Simulation summary

WC run on MoN (P63/mmc) finished: electronic DOS in a window of about ±0.2 eV centered on the Fermi energy = 0.390 states/eV per atom
DFT-HSE06 run on Sr2Au3Ag4 (No. 69), uniaxial strain ε = -0.75% along [001] finished: electronic DOS in a window of about ±0.2 eV centered on the Fermi energy = 0.298 states/eV per atom, strain energy = 0.214 meV per atom, uniaxial stress (tension positive) = -0.567 GPa
TM run on PbGeTe6 (No. 123), +0.8% isotropic strain within the (110) plane finished: electronic DOS in a window of about ±0.2 eV centered on the Fermi energy = 0.401 states/eV per atom
vdW-DF3-opt2 run on La2Pd4Pt2Al (C2/m) finished: electronic DOS in a window of about ±0.2 eV centered on the Fermi energy = 0.361 states/eV per atom
DFT-PBEsol run on V5NiGe4 (No. 6) finished: electronic DOS in a window of about ±0.2 eV centered on the Fermi energy = 0.753 states/eV per atom
AM05 run on LaCu5 (F-43m), on the lattice of LaAg5 finished: electronic DOS in a window of about ±0.2 eV centered on the Fermi energy = 0.705 states/eV per atom
WC run on InGeP (P63mc) finished: electronic DOS in a window of about ±0.2 eV centered on the Fermi energy = 0.390 states/eV per atom
OFR2 run on Cr2PdTe6 (No. 162), uniaxial strain ε = +0.5% along [11-20] finished: electronic DOS in a window of about ±0.2 eV centered on the Fermi energy = 0.414 states/eV per atom, spin polarization ratio near the Fermi energy = 29.58 %, largest atomic spin magnetic moment = 2.874 Bohr magnetons